Task: estimate the r2SCAN+SOC result for a neutral Ti monovacancy (V_Ti) (site 2 of 3) in Ti5TaC5 in No. 2 (33-atom cell).
Answer: near-Fermi-level density of states (DOS, window half-width ≈ 0.4 eV) 0.352 states/eV per atom

Q: What does vdW-DF-C09 give for SrCuIn3 in No. 107?
A: The near-Fermi-level density of states (DOS, window half-width ≈ 0.4 eV) is 0.388 states/eV per atom.

Q: What does HSE06+D3(BJ) give for Ta2WMoS8 in No. 156?
A: The near-Fermi-level density of states (DOS, window half-width ≈ 0.4 eV) is 0.277 states/eV per atom.

Task: estimate the DFT-r2SCAN result for WCo5PtAl in No. 38.
Answer: near-Fermi-level density of states (DOS, window half-width ≈ 0.4 eV) 0.815 states/eV per atom, spin polarization around the Fermi energy -32.33 % and maximum site-projected spin moment 1.709 μB

Q: What does DFT-PBEsol give for Cd incorporated on the Zn sublattice (Cd_Zn) in LaPd4ZnAl2 in No. 166 (1 in 4)?
A: The near-Fermi-level density of states (DOS, window half-width ≈ 0.4 eV) is 0.473 states/eV per atom.

Task: estimate the DFT-PBEsol result for Mn incorporated on the Ti sublattice (Mn_Ti) in titanium disilicide in No. 153 (1 in 9).
Answer: near-Fermi-level density of states (DOS, window half-width ≈ 0.4 eV) 0.391 states/eV per atom

Task: estimate the DFT-PBEsol result for Na incorporated on the Ca sublattice (Na_Ca) in Ba3Sr3Ca in No. 176 (25% Na).
Answer: near-Fermi-level density of states (DOS, window half-width ≈ 0.4 eV) 1.472 states/eV per atom

Task: estimate the DFT (LDA) result for Sc2ZrAlSi in P4/mmm.
Answer: near-Fermi-level density of states (DOS, window half-width ≈ 0.4 eV) 0.576 states/eV per atom